Simulation summary

ωB97X-D3(BJ) predicts that gaseous IrOF3⁺ (doublet, cation of: trifluorooxoiridium) has a largest F–Ir–O bond angle of 118 °.